With HSE, we obtain for monoclinic CaMgO6Sn2 (space group C2/m) ((2,2) superlattice) an average distance between Ca and its 8 nearest neighbours of 2.456 Å and an average distance between Mg and its 8 nearest neighbours of 2.368 Å.